* Bi₂SeTe₂, two-dimensional crystal: HSEsol electron affinity (EA) 4.54 eV
* ordered Cd₀.₅Zn₀.₅SnSb₂ [I4̄]: MACE-MPA-0 (machine-learned potential) G_VRH 12.95 GPa, E_VRH 35.21 GPa, C11 50.84 GPa, C12 35.74 GPa, C13 36.89 GPa, C33 54.79 GPa
* Cs2Ni2Cl3I3 [Cm], no spin: vdW-DF energy with respect to the ferromagnetically initialized state 599.9 meV per Ni atom
* La₂FeAlO₆ [P4/mmm]: PBEsol (remark: doubtful) cell volume per atom 10.7 Å³/atom
* ordered CdS₀.₇₅Se₀.₂₅ [P3m1]: PET-MAD-S 1.6 (machine-learned potential) bulk modulus 57 GPa
* FeNiB₂ [Amm2]: r2SCAN net magnetic moment μ 0.37 μ_B/atom
* calcium carbide [P1̄], P1̄ starting geometry (form 1): PBEsol formation energy 0.07 eV per atom; vs experiment: CaC2 (α): formation enthalpy -62.8 kJ/mol, or -0.217 eV/atom (298 K)
* RuRh [Pm3̄m]: SevenNet-0 (machine-learned potential) relative total energy (P2/m phase taken as zero) 87.37 meV atom⁻¹
* TaSi₃C₃Sn [P3m1]: PBEsol formation energy 0.39 eV per atom
* Ir₂Ag₂AlAs [P4mm]: LAK cell volume per atom 18.0 Å³/atom
* TiVO₄ [P2₁/c], biaxially strained by -1.5% in the (001) plane, cell otherwise fixed: LDA calculated band gap Eg 0.00 eV
* Hf₂Li [I4/mmm]: PBEsol mass per unit volume 9.904 g/cm^3, mean nearest-neighbour distance 3.001 angstrom, cell length a 3.131 angstrom, c lattice constant 12.45 angstrom, mean distance between the lithium site and the 12 closest atoms 3.089 angstrom
* Ge₆TeSe₅ [Cm], uniaxial strain ε = -1.2% along [001]: PBEsol calculated smallest valence-to-conduction band gap at the same k-point 0.250 eV
* MoSeTe [R3m], under biaxial strain of +2.4% in the (0001) plane: PBE+D3(BJ) εzz (z normal to the (0001) plane) -1.563 %
* BaTi₂HfO₆ [P4/mmm]: r²SCAN+rVV10 density of states within about 0.2 eV of the Fermi energy 0.455 states/eV per atom
* AlBi₂FeO₆ [R3], lattice fixed to that of ScBi₂FeO₆: PBEsol mean nearest-neighbour distance 1.995 angstrom, mean distance between the aluminum site and the 6 closest atoms 1.987 angstrom